DFT results

crystal & symmetry & method & remark & energy of mixing from PdSe2 and PdS2 in the Pa-3 structure [meV/atom] \\
\hline
cubic PdSeS & P2$_1$3 & PET-OMAD-S (machine-learned potential) & doubtful: the cell and its end members may not have kept one structure & 16.62 \\